Simulation summary

r²SCAN run on amorphous InGaZnO_x (In/Ga/Zn molar ratio 1/2/1), Zn atom (bonded to 4 O; to 5 O without the defect; 2.62 Å from the defect) at an O vacancy (charge +2; the missing O was bonded to 1 In and 2 Ga; nearest metals Ga at 2.0 Å, In at 2.4 Å, Ga at 2.6 Å, Zn at 2.6 Å and In at 3.2 Å) (remark: such values missed their lab check; a learned potential made the glass; includes a lasting rearrangement of the glass) finished: zinc-67 quadrupolar coupling C_Q = -16.6 MHz, electric-field-gradient (EFG) asymmetry η = 0.14
r2SCAN+rVV10 run on shorted BaTiO3-based FeCAP (P4mm phase, (001) orientation) with Cr(001) electrodes, 16 cation planes thick, ending in TiO2 below and BaO above, bcc Cr strained to fit the film, single domain, polarized away from the top interface, reached by spontaneous reversal from the opposite polarity (remark: not checked against measurements) finished: mid-film strain along the film normal, referenced to bulk with identical in-plane lattice constants = 0.1 %, bulk-averaged out-of-plane polar cation–anion offset Δz_bulk = 0.14 Å
r²SCAN run on amorphous InGaZnO4 of low density (5.24 g/cm³), O atom (bonded to 2 Ga and 1 Zn; 3.88 Å from the defect) at an O vacancy holding one H (charge +1; as H on metal; the missing O was bonded to 2 Ga and 1 Zn; nearest metals Ga at 1.7 Å, Ga at 1.8 Å, Zn at 3.4 Å, Ga at 3.9 Å and In at 3.9 Å) (remark: such values missed their lab check; a learned potential made the glass) finished: NQCC C_Q for ¹⁷O = 5.39 MHz, electric-field-gradient (EFG) asymmetry η = 0.46
r2SCAN+rVV10 run on GaMe3/Pd(111) (bare surface), coverage 0.95 per nm², reacted: split into GaCH3 (on Pd) and 2 × CH3 (on Pd), 2 Ga-C bonds opened (remark: this method missed its lab check) finished: reactive chemisorption energy, gas-phase reference (negative = exothermic) = -2.97 eV
r2SCAN+rVV10 run on HNEt2 adsorbed on α-quartz SiO2(0001) with 9.7 geminal silanols per nm², molecularly adsorbed at 0.70 per nm² (remark: at best metastable, as a reacted form is lower in r2SCAN+rVV10) finished: adsorbate net charge from Bader analysis = 0.13 e, adsorption-induced vacuum level shift = -0.87 eV
r2SCAN ΔSCF on r2SCAN+rVV10 geometries run on Si(100)-(2×1), with one Cl on each dimer atom, C atom (in C4H8O; bonded to 2 H and 2 C; one of 2 alike) of reacted butanal (inserted into a surface Si-Si bond), coverage 0.85 per nm² (remark: not checked against measurements; other products may be lower) finished: core-level C 1s binding-energy shift (relative to C bonded to 2 H and 2 C in gaseous butanal, 1.52 and 1.52 Å from its heavy neighbours) = -1.13 eV, initial-state part of the C 1s shift (relative to C bonded to 2 H and 2 C in gaseous butanal, 1.52 and 1.52 Å from its heavy neighbours) = 0.35 eV, final-state (screening) part of the C 1s shift (relative to C bonded to 2 H and 2 C in gaseous butanal, 1.52 and 1.52 Å from its heavy neighbours) = -1.48 eV
HSE06 run on polar orthorhombic (Pca21) Hf0.5Zr0.5O2 with Fe on 12.5% of the cation sites and compensating vacancies on 3.12% of the O sites, stress-free, one quasi-random Hf14Zr14Fe4O62 cell, single domain, axis 1 the long one and 3 along the polarization as counted from fluorite (remark: not checked against measurements) finished: piezoelectric tensor component e33 = -1.45 C/m2, piezoelectric tensor component e31 = -1.95 C/m2, piezoelectric tensor component e32 = -1.59 C/m2, piezoelectric tensor component e15 = -0.22 C/m2, piezoelectric tensor component e24 = 0.38 C/m2
PBE0-D3(BJ) run on gas-phase reaction Cd(NEtMe)2 → Cd(NHMe)(NEtMe) + C2H4 finished: magnitude of the imaginary vibrational frequency at the first-order saddle point = 1285 cm⁻¹, length of the C-H bond being cleaved at the first-order saddle point = 1.642 Å, length of the N-C bond being cleaved at the first-order saddle point = 1.542 Å, dTS(N-H), forming bond = 1.175 Å
ωB97M-V//ωB97X-D3(BJ) run on F-atom loss on electron ionization of gaseous ZrF(OH) (products: Zr(OH)⁺ + F + 2 e⁻) (remark: not checked against measurements; a ground state's spin is unsure) finished: thermochemical threshold at 0 K = 12.78 eV
transition-state theory on PBE0-D3(BJ) run on gas-phase reaction Zr(NHMe)(OMe)3 → ZrH(OMe)3 + HN=CH2 (remark: not checked against measurements; the saddle lies below the separated products) finished: log10(k∞/s⁻¹) at 200 °C = -7.8, log10(k∞/s⁻¹) at 300 °C = -4.2, log10(k∞/s⁻¹) at 400 °C = -1.7
CCSD(T)//ωB97X-D3(BJ) run on gas-phase dissociative ionization e⁻ + ZrMeF → ZrF + CH3⁺ + 2 e⁻ (remark: not checked against measurements; a ground state's spin is unsure) finished: thermochemical threshold at 0 K = 12.56 eV
RPBE run on LuPd2Si2 (I4/mmm) (remark: not checked against measurements) finished: (ħω_p,a)² = 20.9 eV², squared Drude plasma frequency (ħω_p)² along c = 44.5 eV²
r2SCAN-D4/SMD//B3LYP-D4 run on Si-Si bond cleavage in Si(OH)3-SiH3 (a cluster model of silicon) by HF2⁻ in aqueous solution, 6 additional explicit water molecules, 1 M etchant, associative mechanism (remark: this method missed its lab check) finished: free energy of activation ΔG_act (25 °C, max. rise from reactants or any prior minimum) = 58.7 kJ mol⁻¹, log10 of the pseudo-first-order Eyring rate constant per bond in s⁻¹ at 25 °C and 1 mol/L etchant = 2.5
rev-vdW-DF2 run on atomic P adlayer on Si-terminated CoSi2(111), supercell area of 1.12 nm² (remark: not checked against measurements) finished: adlayer formation energy per adsorbate at 0.9/nm², with gaseous PH3 and H2 as reference states = -0.63 eV, adlayer formation energy per adsorbate at 2.7/nm², with gaseous PH3 and H2 as reference states = -0.78 eV, adlayer formation energy per adsorbate at 5.4/nm², with gaseous PH3 and H2 as reference states = -0.77 eV, adlayer formation energy per adsorbate at 8.1/nm², with gaseous PH3 and H2 as reference states = -0.74 eV, adlayer formation energy per adsorbate at 10.8/nm², with gaseous PH3 and H2 as reference states = -0.64 eV, adlayer formation energy per adsorbate at 13.5/nm², with gaseous PH3 and H2 as reference states = -0.55 eV
a mean-field microkinetic model on r2SCAN+rVV10//rev-vdW-DF2 (worse than guessing on published processes) run on thermal ALD of Rh on Rh(111) from Rh(acac)3, then Al(CH3)3, doses: 10 Pa for 2 s then 100 Pa for 10 s, with 5 s purges, acac: acetylacetonate (remark: this model missed its lab check; the model has no sink for the precursor's carbon, so any that stays limits growth; saturation is unsure, as dense layers rebuild the surface; the slab's lower magnetic state isn't used; no growth of Rh, with solid C favoured; that may be false, as this functional puts deposition too far uphill; the co-reactant alone keeps depositing its own metal) finished: net growth per cycle (GPC) of Rh at 300 °C = 0.00 atoms/nm²
B2GP-PLYP-D3(BJ)//ωB97X-D3(BJ) run on the gas-phase dissociative ionization e⁻ + GeH2Cl → GeH2 + Cl⁺ + 2 e⁻ (remark: not checked against measurements) finished: thermochemical threshold at 0 K = 15.92 eV
HSE06 on r2SCAN geometries run on amorphous In-Ga-Zn oxide (In:Ga:Zn = 1:3:6), Zn atom (bonded to 4 O; 3.59 Å from the defect) at an O vacancy holding two H (charge 0; as two H on metals; the missing O was bonded to 1 Ga and 3 Zn; nearest metals Zn at 2.0 Å, Zn at 2.1 Å, Ga at 2.6 Å, Zn at 2.8 Å and Zn at 3.3 Å) (remark: such values missed their lab check; a learned potential made the glass) finished: zinc-67 quadrupolar coupling C_Q = 27.1 MHz
r2SCAN+rVV10 run on monoclinic (P21/c) ZrO2 where Gd and Sc occupy 6.25% and 6.25% of the cation sites and compensating vacancies occupy 3.12% of the O sites, cell and ions relaxed to zero stress, single Zr28Gd2Sc2O62 SQS cell (remark: not checked against measurements; 4f levels left out) finished: computed electronic band gap (counting any defect levels) = 4.1 eV
rev-vdW-DF2 run on *MoOBr → *MoO + *Br on Mo3Si(110) (Si-terminated) (remark: this method missed its lab check) finished: activation energy from the adsorbed reactant = 0.61 eV
PBEsol ΔSCF on HSE06 geometries run on Al2O3 layer on the (0001) surface of Al0.25Ga0.75N, O atom (bonded to 2 Al at 1.71 to 1.72 Å with an angle of 137°; 5.1 Å from the defect's centre; 1.5 Å into the amorphous Al2O3 from the interface at the N face (000-1) of Al0.25Ga0.75N) at an O vacancy (charge 0; 1.1 Å into the amorphous Al2O3 from the interface at the N face (000-1) of Al0.25Ga0.75N) in a stack (remark: atoms' shifts narrowly missed their lab check; one small model of the interface; the glass has partly ordered; atoms move off their sites) finished: O 1s chemical shift relative to the same atom in the absence of the defect = 0.04 eV, initial-state component of the O 1s CLS vs. the same atom in the defect-free cell = 0.02 eV, screening part of the defect-induced O 1s core-level shift (same atom, with vs. without the defect) = 0.02 eV
RPBE//r2SCAN+rVV10 run on HCl/TiO2(110) (rutile, 5.2 molecules nm⁻² adsorbed on the clean surface), removal of one surface atom as TiCl4(g), 1.15 nm² supercell (remark: not checked against measurements; a rebuilt layer, which a real surface needn't reach; an upper bound; sensitive to the slab's thickness) finished: removal energy of the most easily removed site found, with surface species providing any ligands = -0.07 eV
r2SCAN+rVV10 run on tetragonal (P42/nmc) ZrO2 with Ba on 3.12% of the cation sites and compensating vacancies on 1.56% of the O sites, clamped to the polar phase's (001) plane at +1% biaxial strain, in its own lowest orientation, one quasi-random Zr31BaO63 cell (remark: the tetragonal cell is distorted, and is tetragonal only on average) finished: average Born effective charge of Ba = 2.85 e, average Born effective charge of Zr = 5.36 e, average Born effective charge of O = -2.68 e
PBEsol + Boltzmann transport with a constant mean free path run on LuNiSi2 (Cmcm, orthorhombic), relaxed using the r2SCAN functional, a the shortest axis and b the longest (remark: not checked against measurements) finished: orbital MR (B ⊥ I, Bλ = 100 T nm, three-axis average) = 2.1 %, orbital MR (B ⊥ I, Bλ = 1000 T nm, three-axis average) = 48 %, orbital Δρ/ρ (B ∥ I, three-axis average, Bℓ = 100 T nm) = 0.88 %, orbital Δρ/ρ (B ∥ I, three-axis average, Bℓ = 1000 T nm) = 17 %
r²SCAN run on amorphous Ga2O3, O atom (bonded to 3 Ga; 3.48 Å from the defect) at interstitial H (charge -1; as H on metal; nearest metals Ga at 1.5 Å, Ga at 2.9 Å, Ga at 2.9 Å, Ga at 3.0 Å and Ga at 3.3 Å) (remark: not checked against measurements; a learned potential made the glass; usually not the lowest form at this charge; without the cell's charged background, about 0.2 eV higher per unit of positive charge; with the core hole its sign may differ) finished: initial-state O 1s core-level shift (CLS) from the mean O binding energy in the defect-free film = -0.66 eV, O 1s BE shift (initial state only, same atom, defective minus pristine) = -0.03 eV